Simulation summary

PBEsol + Boltzmann transport with a constant mean free path run on Os (P63/mmc), r2SCAN structure (remark: the same calculation in r2SCAN missed its lab check; the mean Hall coefficient's sign depends on the scattering that is assumed) finished: weak-field ordinary Hall coefficient at 295 K with the magnetic field along the a axis = 0.158 ×10⁻¹⁰ m³/C, ordinary Hall coefficient R_0 in the low-field limit (T = 295 K, H ∥ c, negative for electrons) = -0.369 ×10⁻¹⁰ m³/C, orientationally averaged weak-field ordinary Hall coefficient at 295 K = -0.018 ×10⁻¹⁰ m³/C
transition-state theory on r²SCAN+rVV10 (no better than guessing on published processes) run on uncovered TiN(100) compared with amorphous SiO2 having an OH density of 4.1 nm⁻², initial uptake of (1-ethyl-1,4-cyclohexadiene)(ethylbenzene)ruthenium with no inhibitor, precursor pressure of 10 Pa (remark: this method missed its lab check on sticking probabilities; first steps on ideal surfaces, not a film's selectivity; one patch of a glass that a learned potential made; the limits are for a further step that takes 1 s or no time; the reference surface relaxed to a lower form; the slab has a lower form; this approach missed its lab check on selectivity; uptake on SiO2 is rough; uptake on TiN(100) may be too low) finished: lower bound of log10 of the TiN(100)-to-SiO2 uptake-rate ratio at 150 °C = -7.2, lower bound of log10 of the TiN(100)-to-SiO2 uptake-rate ratio at 250 °C = -6.6, lower bound of log10 of the TiN(100)-to-SiO2 uptake-rate ratio at 350 °C = -5.7, log10 of the TiN(100)/SiO2 uptake rate ratio, upper limit, at 150 °C = -2.9, log10 of the TiN(100)/SiO2 uptake rate ratio, upper limit, at 250 °C = 0.6, log10 of the TiN(100)/SiO2 uptake rate ratio, upper limit, at 350 °C = 1.9
r²SCAN + SOC + Boltzmann transport with a constant mean free path run on Y6Pt13Al4 (Im-3m), r2SCAN structure (remark: not checked against measurements) finished: transverse ordinary magnetoresistance Δρ/ρ_0 (three-axis mean, B × mean free path = 100 T·nm) = 2.0 %, transverse ordinary magnetoresistance Δρ/ρ_0 (three-axis mean, B × mean free path = 1000 T·nm) = 56 %, longitudinal Lorentz-force magnetoresistance Δρ/ρ_0 (three-axis mean, B × mean free path = 100 T nm) = 1.1 %, longitudinal Lorentz-force magnetoresistance Δρ/ρ_0 (three-axis mean, B × mean free path = 1000 T nm) = 30 %
r²SCAN+rVV10 run on Y-doped m-Hf0.5Zr0.5O2 (space group P21/c), 6.25 cat.% Y, with 1.56% compensating and 1.56% uncompensated vacancies on the O sites, σ = 0, single SQS configuration, Hf15Zr15Y2O62 finished: average Bader charge per Y atom = 2.24 e, average Bader charge per Hf atom = 2.67 e, average Bader charge per Zr atom = 2.65 e, average Bader charge per O atom = -1.36 e
PBE0-D3(BJ)//ωB97X-D3(BJ) run on the gas-phase dissociative electron attachment e⁻ + InMeF2 → InF2 + CH3⁻ (remark: not checked against measurements) finished: thermochemical threshold at 0 K = 2.69 eV
r²SCAN + SOC + Boltzmann transport with a constant mean free path run on BaAuSn3 (I4mm), r2SCAN structure (remark: not checked against measurements) finished: transverse ordinary magnetoresistance Δρ/ρ_0 (three-axis mean, B × mean free path = 100 T·nm) = 1.0 %, transverse ordinary magnetoresistance Δρ/ρ_0 (three-axis mean, B × mean free path = 1000 T·nm) = 19 %, longitudinal Lorentz-force magnetoresistance Δρ/ρ_0 (three-axis mean, B × mean free path = 100 T nm) = 0.26 %, longitudinal Lorentz-force magnetoresistance Δρ/ρ_0 (three-axis mean, B × mean free path = 1000 T nm) = 2.9 %
ωB97X-D3(BJ) run on gaseous SiH2(NiPr2)⁻, singlet, anion of: (diisopropylamido)dihydridosilicon finished: Hirshfeld atomic charge of Si = -0.22 e, lowest Hirshfeld charge q(H) of any H atom bonded only to the central Si = -0.17 e, most positive Hirshfeld partial charge on a single terminal H at the Si centre = -0.16 e, Hirshfeld charge on the diisopropylamido ligand = -0.45 e
r²SCAN on r²SCAN+rVV10 geometries run on uncovered (111) face of iridium, F atom (bonded to S; F-S 1.67 Å; one of 2 alike) of intact adsorbed SF4, surface coverage 0.98 nm⁻² (remark: at best metastable, as a reacted form is lower) finished: F Bader charge (ground state) = -0.66 e, Q_Bader of F (final state, incl. core-hole charge) = 0.00 e, adsorbate's uptake of Bader electrons in response to core ionisation (overstates the charge transfer) = 0.56
DD-PBE0 run on O_i in low-density a-InGaZnO4 (ρ = 4.75 g/cm³), at a site where it rests at charge 0 as a peroxide ion, with O bonded to Ga at 1.86 Å, and O bonded to Zn at 1.97 Å, In at 2.14 Å, Fermi level at the conduction band minimum, against ½O2 (remark: a learned potential made the glass; not checked against measurements, and a related check on crystals missed; a single hole may be bound too weakly; one site in one model) finished: formation energy in charge state -1 = -0.27 eV
r²SCAN+rVV10 on rescaled rev-vdW-DF2 geometries run on near-surface diffusion of H away from the bulk in Al/Ir-terminated IrAl(110), weakest-bound of 5 H adatoms per supercell (9.8 atoms/nm²), from its preferred site 2.15 to 4.3 Å below the surface to its preferred subsurface site in the top 2.15 Å, others still adsorbed (remark: not checked against measurements) finished: overall energy barrier without zero-point correction = 0.26 eV
RPBE on r²SCAN geometries run on Ti2N (P42/mnm), dissolved Ru, rich limits set by the pure elements or spontaneous vacancies, ignoring other compounds (remark: not checked against measurements; a lower, disordered structure isn't counted; this route is in doubt) finished: equilibrium activation energy for diffusion by the interstitial mechanism, relative to its most stable site (Ti-rich limit) = 2.64 eV, equilibrium activation energy for diffusion by the interstitial mechanism, relative to its most stable site (N-rich limit) = 4.41 eV
ωB97M-V//PBE0-D3(BJ) run on gas-phase reaction ZnMe(StBu) → ZnMe + StBu (remark: not checked against measurements) finished: BDE at 298 K = 338.2 kJ/mol, Gibbs free energy of reaction at 298 K and 1 bar = 294 kJ/mol, Gibbs free energy of reaction at 500 K and 1 bar = 261 kJ/mol, Gibbs free energy of reaction at 700 K and 1 bar = 227 kJ/mol